Simulation summary

1. ordered PbS0.6Se0.4 (C2/m, No. 12), neutral S vacancy (V_{S}) (site 1 of 2), 30-atom cell: DFT-r2SCAN mean outward displacement of first-shell atoms from the defect site -0.068 Å, maximum atomic displacement in the host lattice 0.083 Å
2. ThRhAl (P31m), neutral Th vacancy, 27-atom cell: DFT-r2SCAN mean outward displacement of first-shell atoms from the defect site -0.016 Å, maximum atomic displacement in the host lattice 0.160 Å
3. AgCuIn2Se4 (I-4), neutral Ag vacancy, 32-atom cell: DFT-PBE mean outward displacement of first-shell atoms from the defect site -0.171 Å, maximum atomic displacement in the host lattice 0.173 Å
4. MnCoB2 (I-4m2, No. 119), neutral Mn vacancy (V_{Mn}), 32-atom cell: DFT-PBEsol mean outward displacement of first-shell atoms from the defect site -0.019 Å, maximum atomic displacement in the host lattice 0.089 Å
5. YAl3O6 (C2/m, No. 12), neutral Al vacancy (V_{Al}) (5-fold site), 30-atom cell: DFT-PBE mean outward displacement of first-shell atoms from the defect site 0.126 Å, maximum atomic displacement in the host lattice 0.497 Å
6. SiC (P3m1), neutral Si vacancy (site 1 of 3), 24-atom cell: DFT-PBE mean outward displacement of first-shell atoms from the defect site 0.266 Å, maximum atomic displacement in the host lattice 0.283 Å
7. wurtzite AlN (P63mc), neutral N vacancy, under -0.5% of biaxial strain in the (0001) plane, 36-atom cell: DFT-PBEsol mean outward displacement of first-shell atoms from the defect site -0.018 Å, maximum atomic displacement in the host lattice 0.069 Å
8. wollastonite (CaSiO3) (P-1, No. 2), neutral O vacancy (V_{O}) (site 4 of 9), 30-atom cell: DFT-r2SCAN mean outward displacement of first-shell atoms from the defect site -0.136 Å, maximum atomic displacement in the host lattice 0.149 Å
9. WRuIr2O8 (Pmmm, No. 47), neutral antisite Ru on the Ir sublattice (Ru_{Ir}) (site 1 of 2), 24-atom cell: DFT-PBE mean outward displacement of first-shell atoms from the defect site 0.004 Å, maximum atomic displacement in the host lattice 0.058 Å
10. GaSb (P3m1), neutral Ga-on-Sb antisite, 36-atom cell: DFT-PBEsol mean outward displacement of first-shell atoms from the defect site -0.170 Å, maximum atomic displacement in the host lattice 0.176 Å
11. MgCuP (Pnma, No. 62), neutral Cu vacancy (V_{Cu}), 24-atom cell: DFT-r2SCAN mean outward displacement of first-shell atoms from the defect site -0.040 Å, maximum atomic displacement in the host lattice 0.142 Å
12. ordered W0.5Mo0.5N (Pmm2, No. 25), neutral N vacancy (V_{N}) (next to 2 Mo and 4 W), 32-atom cell: DFT-PBEsol mean outward displacement of first-shell atoms from the defect site -0.023 Å, maximum atomic displacement in the host lattice 0.035 Å
13. W2Mo2SeTe7 (Pm, No. 6), neutral Te vacancy (V_{Te}) (site 5 of 7), 24-atom cell: r²SCAN+rVV10 mean outward displacement of first-shell atoms from the defect site -0.042 Å, maximum atomic displacement in the host lattice 0.122 Å
14. NbMoCN (P3m1, No. 156), neutral antisite Mo on the Nb sublattice (Mo_{Nb}), 36-atom cell: DFT-PBE mean outward displacement of first-shell atoms from the defect site -0.033 Å, maximum atomic displacement in the host lattice 0.035 Å
15. ordered Mg0.375Zn0.625O (Imm2, No. 44), neutral antisite Zn on the Mg sublattice (Zn_{Mg}) (site 2 of 3), 32-atom cell: DFT-r2SCAN mean outward displacement of first-shell atoms from the defect site 0.017 Å, maximum atomic displacement in the host lattice 0.023 Å
16. AlBAs2 (P-4m2, No. 115), neutral B vacancy (V_{B}), 32-atom cell: DFT-PBE mean outward displacement of first-shell atoms from the defect site 0.021 Å, maximum atomic displacement in the host lattice 0.155 Å